DFT results

Task: estimate the r2SCAN+U result for Lu2Fe2O7 in Fd-3m, no. 227.
Answer: electronic density of states at the Fermi level N(EF) 0.18 per eV per atom

Q: What does r2SCAN give for Fe4PdAl5 in P4/mmm, no. 123?
A: The electronic density of states at the Fermi level N(EF) is 0.46 per eV per atom.

Q: What does r2SCAN give for ScCr2S4 in Imma, no. 74?
A: The electronic density of states at the Fermi level N(EF) is 0.36 per eV per atom.

Q: What does r2SCAN give for SrYNi10 in Pmmm, no. 47?
A: The electronic density of states at the Fermi level N(EF) is 0.76 per eV per atom.

Task: estimate the r2SCAN+rVV10 result for TeSeF in P-1, no. 2.
Answer: electronic density of states at the Fermi level N(EF) 0.039 per eV per atom

Q: What does r2SCAN give for Ag3Au8In2 in Cmmm, no. 65?
A: The electronic density of states at the Fermi level N(EF) is 0.29 per eV per atom.

Task: estimate the r2SCAN result for PuNi3-type ThFe3.
Answer: electronic density of states at the Fermi level N(EF) 0.91 per eV per atom

Q: What does r2SCAN give for Ba3Rh2In3 in Cmcm, no. 63?
A: The electronic density of states at the Fermi level N(EF) is 0.69 per eV per atom.

Task: estimate the r2SCAN result for Sr4IrSn8 in Pmm2, no. 25.
Answer: electronic density of states at the Fermi level N(EF) 0.46 per eV per atom

Q: What does r2SCAN give for ZrCo2SiC in Cmcm, no. 63?
A: The electronic density of states at the Fermi level N(EF) is 0.29 per eV per atom.

Task: estimate the r2SCAN result for NbAu3Zn2 in P4/mmm, no. 123.
Answer: electronic density of states at the Fermi level N(EF) 0.37 per eV per atom

Q: What does r2SCAN give for BaIrAsF in P4/nmm?
A: The electronic density of states at the Fermi level N(EF) is 0.33 per eV per atom.